Formula, Symmetry, Case, Method, Distance between Be and its 5th closest O neighbour [angstrom], Be–O stretching force constant for the 5th nearest O atom [eV/Å²]
IGZO, "R3m, no. 160", "Be-on-Ga substitution, ordered model, charge +1", r²SCAN, 2.46, 0.6